First-principles data

Ta2N [P-3m1], free-standing 0.62 nm diameter [10-10] nanowire, 12 atoms per repeat, as Ta8N4; PBEsol + non-self-consistent spin-orbit coupling on rescaled r²SCAN geometries (remark: run without spin, though it may be magnetic); density of states at the Fermi level: 1.25 states/(eV atom)